Computed values

Within a collision-limit estimate on CCSD(T)//PBE0-D3(BJ), the gas-phase reaction MoCp2H2 → MoCpH2 + Cp (remark: not checked against measurements; a ground state's spin is unsure) is found to have a log10 of the upper-bound first-order rate constant (s⁻¹) in the high-pressure limit at 200 °C of -34.5, a log10 of the upper-bound first-order rate constant (s⁻¹) in the high-pressure limit at 300 °C of -24.4 and a log10 of the upper-bound first-order rate constant (s⁻¹) in the high-pressure limit at 400 °C of -17.4.